DFT results

Q: What does r2SCAN meta-GGA give for a Pt-for-Cu substitution (9-fold site) in trigonal Zr3Cu4Ge2 in P31m, trigonal (on 1 of 12 sublattice sites)?
A: The lattice constant a is 6.444 Å, the lattice constant c is 4.019 Å, the mean distance from the doped site to its 9 nearest neighbours is 2.615 Å and the change in volume per atom is 1.424 %.

Task: estimate the r²SCAN+D3(BJ) result for Bi substituting for Se (site 5 of 5) in Pt5S3Se5Te2 in P3m1 (20% Bi).
Answer: lattice constant a 3.765 Å, lattice constant c 25.73 Å, mean distance from the doped site to its 3 nearest neighbours 2.749 Å and change in volume per atom -0.364 %

When W2C (P-31m) is measured, a = 5.185, c = 4.723 Å (ε-Fe2N type, powder, sintered at 1920 K, composition about WC0.43-0.45, neutron diffraction).
Q: What does r2SCAN meta-GGA give for ε-Fe2N-type W2C?
A: The lattice constant a is 5.224 Å and the lattice constant c is 4.747 Å.

Q: What does r2SCAN meta-GGA give for Pb substituting for V (14-fold site) in Ta3NbV6Si6 in Amm2 (16.7% Pb)?
A: The lattice constant a is 4.942 Å, the lattice constant b is 12.77 Å, the lattice constant c is 7.477 Å, the mean distance from the doped site to its 14 nearest neighbours is 3.018 Å and the change in volume per atom is 5.084 %.